DFT results

* B6P (boron subphosphide) in R-3m: WC theoretical largest E_g near the Fermi energy 2.433 eV, theoretical HOMO-LUMO energy gap ΔE_HL 2.433 eV; vs lab value: band gap 3.3 eV (300 K, indirect)
* (010)-oriented ordered Al0.75Ga0.25P surface in Cm, 5.8 Å thin film: PBE+D3(BJ) VBM depth below vacuum 5.7 eV
* (11-20)-oriented ordered Cd0.5Zn0.5O surface in P3m1, 6.8 Å thin film: r²SCAN (remark: doubtful: it includes the strain energy of another functional's geometry) surface formation energy 0.9 J m-2
* ZrSnS4 (zirconium tin sulfide) in P2/m, atomically thin sheet, layer count 3: DFT-LDA conduction band minimum below the vacuum level 6.7 eV
* intermetallic Pd2Ni3, thin film exposing the (100) face, approx. thickness: 7 Å, orientation: {211} (parent cubic basis), substitution: Au for outermost Pd: GGA-PBEsol average nearest-neighbor distance ⟨d_NN⟩ 2.490 Å, out-of-plane distance between the outermost atoms 6.557 Å, nearest-neighbour distance from a substitution site to the rest of the slab 2.593 Å
* SnHfO3 (tin hafnium oxide) in R-3: r²SCAN+rVV10 V/N 17 Å^3/atom
* Bi2Sb2Se3Te3 in Cm, (010) surface, 4.2 Å film: GGA-PBE average nearest-neighbor distance ⟨d_NN⟩ 2.695 Å, slab thickness between the outermost nuclei 5.838 Å, separation of the closest pair of atoms 2.584 Å
* HfSe2 (hafnium diselenide), atomically thin sheet: PW91 VBM depth below vacuum 5.4 eV
* layered hexagonal AlN in P63/mmc: GGA-PBE a-axis length 3.314 Å, c 4.187 Å, ρ_calc 3.418 g cm⁻³, average nearest-neighbor distance ⟨d_NN⟩ 1.914 Å, separation of the closest pair of atoms 1.914 Å; vs lab value: AlN (point group 6mm, P63mc): density 3.26 g/cm³
* β-yttrium disilicate in C2/m, Al at the Si position (AlSi), Al doping level: 25%: PBE0 theoretical largest E_g near the Fermi energy 5.412 eV, theoretical HOMO-LUMO energy gap ΔE_HL 1.494 eV, cell spin magnetic moment 1 μ_B, max. atomic spin moment m_s 0.556 μ_B
* CdPb3O4 (cadmium lead oxide) in P4mm, atomically thin sheet, layer count 2: r²SCAN+rVV10 (remark: doubtful) VBM depth below vacuum 4.0 eV
* Heusler FeCo2Ge, Mn at the Co position (MnCo), substitution level 1/16: GGA-PBE D(E) averaged from about 0.4 eV below to about 0.4 eV above E_F 0.662 states/eV per atom, spin polarization near the Fermi level -32.30 %, cell spin magnetic moment 44.42 μ_B, max. atomic spin moment m_s 2.866 μ_B
* (110)-oriented cubic tantalum carbide surface, 7.9 Å thin film: GGA-PBEsol surface formation energy 3.7 J m-2; vs lab value: TaC (phase not stated): mean surface energy 1.29 J/m² (1373 K)
* FeCoNi2B2 (iron cobalt nickel boride) in Fmm2: GGA-PBE a-axis length 4.210 Å, cell length b 7.193 Å, c 7.048 Å, ρ_calc 7.899 g cm⁻³, average nearest-neighbor distance ⟨d_NN⟩ 2.132 Å, separation of the closest pair of atoms 2.105 Å
* (001)-oriented ordered NiGe0.5Si0.5 surface in P21, 4.6 Å thin film: GGA-PBEsol vacuum work function 4.6 eV
* (001)-oriented MoCrSiGe surface in P21, 9.7 Å thin film: GGA-PBE average nearest-neighbor distance ⟨d_NN⟩ 2.446 Å, slab thickness between the outermost nuclei 8.614 Å, separation of the closest pair of atoms 2.382 Å